| crystal | symmetry | case | functional | remark | surface energy [J m⁻²] |
|---|---|---|---|---|---|
| (001) MgPd2Ag6 surface | C2/m, no. 12 | thickness t = 18.0 Å | EAM (force field) | - | 1.3 |
| (100) TmCo2Ge2 surface | I4/mmm, no. 139 | thickness t = 3.9 Å | DFT (r2SCAN) | doubtful: the cell isn't fully relaxed | 1.6 |
| (110) Ti4FeNi surface | P4/mmm, no. 123 | thickness t = 8.4 Å | hybrid DFT (HSE06) | doubtful: it includes the strain energy of another functional's geometry | 2.2 |
| NaInSi2O6 | C2/c | (001) surface, 10.3 Å film | SevenNet-0+D3(BJ) (machine-learned potential) | - | 1.4 |